LDA run on monoclinic ZnCdMg₂SO₃ (Pm, no. 6) finished: harmonic mean of the directional hole effective masses = 0.516 m0, mixing enthalpy with respect to Pm Mg₂CdZnO₄ and Pm Mg₂CdZnS₄ = 25.76 meV per atom
PBE run on trigonal V₂ZrCN₂ (P3m1, no. 156), substitutional S on the N site (S_N) (next to 3 V and 3 Zr), 25% S-doped finished: DOS near E_F (about ±0.4 eV) = 0.654 states/eV per atom
PBEsol run on zinc-blende AlP (F-43m), As substituting for P, 1 in 16 finished: cell parameter a = 5.484 Å, average distance from the dopant site to its 4 nearest neighbors = 2.437 Å, change in average atomic volume = 0.695 %
r2SCAN run on α-quartz SiO₂ (remark: doubtful: it includes the strain energy of another functional's geometry) finished: formation enthalpy = -3.06 eV per atom [measured: formation enthalpy = -910 kJ/mol (α quartz, 298 K)]
HSEsol run on rhombohedral ordered Sn₀.₅Ge₀.₂₅Si₀.₂₅ (R3m, no. 160), (112̄0)-oriented surface, 8.6 Å thick hydrogen-passivated film finished: calculated electronic band gap = 1.51 eV
optB88-vdW+U run on rhombohedral CrAsBr (R3m, no. 160), substitutional Si on the As site (SiAs) (site 2 of 2), 25% Si-doped finished: net spin magnetic moment per cell = 11.09 μ_B, largest local magnetic moment (spin contribution) = 3.263 μ_B
PBEsol run on PtNiGeSi (Pmn21), (100) surface, 5.2 Å film finished: WF = 4.63 eV
LDA run on 2H-SnS₂, substitutional Sb on the Sn site (SbSn), biaxial ε_∥ = -1.2% on (0001), doping level 1/9 finished: substitution energy E_sub = 1.06 eV
PBE run on Ta (Im-3m) finished: DOS near E_F (about ±0.2 eV) = 1.352 states/eV per atom, mean Fermi speed = 5.856 10⁵ m/s
LDA run on monoclinic NiFeCl₄ (C2/m, no. 12), free-standing 2D crystal, 2-layer finished: largest local magnetic moment (spin contribution) = 3.540 μ_B
optB86b-vdW run on monoclinic ordered GeS₀.₅Se₀.₅ (P2₁/m, no. 11), free-standing 2D crystal, 2-layer finished: electron affinity χ = 3.67 eV
r²SCAN+D4 run on rhombohedral AlInS₃ (R32, no. 155) (remark: doubtful: it includes the strain energy of another functional's geometry) finished: formation enthalpy = -1.02 eV per atom